Simulation summary

According to GGA-PBEsol, random substitution of silicon by magnesium in NiSi in Pnma (6.2 per 100 lattice sites, or 12% of the Si sites) (remark: a cell changed shape, which a film might not allow) has a typical spacing from one magnesium atom to the closest other magnesium atom of 3.14 Å, a typical interatomic distance from magnesium to the closest silicon atom of 2.73 Å, a typical interatomic distance from magnesium to the closest nickel atom of 2.46 Å, a typical spacing from one silicon atom to the closest other silicon atom of 2.63 Å, a typical interatomic distance from silicon to the closest nickel atom of 2.25 Å and a typical spacing from one nickel atom to the closest other nickel atom of 2.58 Å.

At the GGA-PBEsol level, random substitution of aluminum by magnesium in AlRh in Pm-3m (6.1 per 100 lattice sites, or 12% of the Al sites) shows a typical spacing from one magnesium atom to the closest other magnesium atom of 3.38 Å, a typical interatomic distance from magnesium to the closest aluminum atom of 2.96 Å, a typical interatomic distance from magnesium to the closest rhodium atom of 2.60 Å, a typical spacing from one aluminum atom to the closest other aluminum atom of 2.98 Å, a typical interatomic distance from aluminum to the closest rhodium atom of 2.54 Å and a typical spacing from one rhodium atom to the closest other rhodium atom of 2.94 Å.

According to GGA-PBEsol, randomly placed Mg atoms on Al sites in Al3Sc in Pm-3m (12.0 per 100 lattice sites, or 16% of the Al sites) has a typical spacing from one magnesium atom to the closest other magnesium atom of 2.95 Å, a typical interatomic distance from magnesium to the closest scandium atom of 2.94 Å, a typical interatomic distance from magnesium to the closest aluminum atom of 2.90 Å, a typical spacing from one scandium atom to the closest other scandium atom of 4.03 Å, a typical interatomic distance from scandium to the closest aluminum atom of 2.87 Å and a typical spacing from one aluminum atom to the closest other aluminum atom of 2.88 Å.